crystal & case & method & remark & ¹⁷O C_Q [MHz] & EFG asymmetry parameter η \\
\hline
amorphous InGaZnO4 of low density (5.53 g/cm³) & O atom (of a hydroxyl; neighbours Zn at 2.09 Å (which has 4 O), In at 2.11 Å (5 O), In at 2.27 Å (5 O); H at 0.970 Å; 0.97 Å from the defect) at an O vacancy holding two H (charge +2; as one H on metal and a hydroxyl; the missing O was bonded to 1 In, 1 Ga and 1 Zn; nearest metals Zn at 1.9 Å, In at 2.1 Å, Ga at 2.7 Å, Zn at 3.4 Å and Zn at 3.4 Å) & LAK on r²SCAN geometries & such values missed their lab check; a learned potential made the glass & -7.04 & 0.46 \\